Simulation summary

Within r²SCAN, Ge2 Mn1 O6 Tl2 (space group #43) is found to have a net magnetization of 0.45 Bohr magnetons per atom.
calcite-type cobalt(II) carbonate (uniaxially strained by -1.5% along [0001]) was studied in PBE, where its net magnetization equals 0.00 Bohr magnetons per atom.
Within AM05, CrNbN2 (space group P4/mmm) is found to have a net magnetization of 0.57 Bohr magnetons per atom.
Within PBEsol, As1 Co1 Mn1 (space group #129) ((001)-plane biaxial strain: -1%) is found to have a net magnetization of 1.02 Bohr magnetons per atom.
triple perovskite Sr3NiTa2O9 was studied in PBE+U, where its net magnetization equals 0.13 Bohr magnetons per atom.
Al2 Fe1 La3 O9 (space group #123) was studied in r²SCAN, where its net magnetization equals 0.16 Bohr magnetons per atom.
Within r²SCAN, barium manganese fluoride (BaMnF4) (space group #36) (ferromagnetic configuration) is found to have a net magnetization of 0.83 Bohr magnetons per atom.
cubic rubidium hexafluoromanganate(IV) was studied in HSEsol, where its net magnetization equals 0.33 Bohr magnetons per atom.
Within LAK, Co1 Mn1 Ni6 (space group #123) is found to have a net magnetization of 1.29 Bohr magnetons per atom.
Br3 Cl3 Na2 Os1 (space group #42) was studied in PBEsol, where its net magnetization equals 0.22 Bohr magnetons per atom.
In the lab, Mn3O4 (I41/amd) shows a saturation moment per atom of 0.264 μB (body-centred tetragonal, 0 K). Within PBE, hausmannite (trimanganese tetraoxide) (remark: not the ground state) is found to have a net magnetization of 1.86 Bohr magnetons per atom.
Within PBE, MoWRu4Co2 (space group P-6m2) (+2% biaxial strain in the (0001) plane) is found to have a net magnetization of 0.39 Bohr magnetons per atom.
When Fe (phase not stated) is measured, the saturation moment per atom is 2.22 μB (bulk crystalline). Fe (space group Fm-3m) was studied in PBE (remark: doubtful), where its net magnetization equals 1.03 Bohr magnetons per atom.
Within PBE+D3(BJ), SbVSe4 (space group P-6m2) (-0.5% uniaxial strain along [11-20]) is found to have a net magnetization of 0.15 Bohr magnetons per atom.
Cu1 Mg1 O6 Zn4 (space group #156) was studied in PBE+D3(BJ), where its net magnetization equals 0.04 Bohr magnetons per atom.
Co6 Pd1 (space group #12) ((100)-plane biaxial strain: -3%) was studied in PBE, where its net magnetization equals 1.45 Bohr magnetons per atom.
Within PBEsol, Co1 Cu1 Fe2 (space group #47) is found to have a net magnetization of 1.57 Bohr magnetons per atom.
Co2 Fe1 Pd1 (space group #123) was studied in revTPSS, where its net magnetization equals 1.64 Bohr magnetons per atom.
Within PBE, Ni1 Pd3 Sb12 (space group #148) is found to have a net magnetization of 0.00 Bohr magnetons per atom.
Within PBEsol, Al1 N4 Ti3 (space group #221) (at the lattice parameters of Sc3AlN4) is found to have a net magnetization of 0.00 Bohr magnetons per atom.
Within PBEsol, Cd2 Mn1 S3 (space group #44) (uniaxially strained by +1.5% along [010]) is found to have a net magnetization of 0.83 Bohr magnetons per atom.
Within r²SCAN+rVV10, FeN (space group P63/mmc) is found to have a net magnetization of 0.92 Bohr magnetons per atom.
O6 Sc1 Ti2 Y1 (space group #164) was studied in PBE, where its net magnetization equals 0.11 Bohr magnetons per atom.
Within LDA, Mn3 O8 V1 (space group #166) (uniaxially strained by +2.25% along [11-20]) is found to have a net magnetization of 0.80 Bohr magnetons per atom.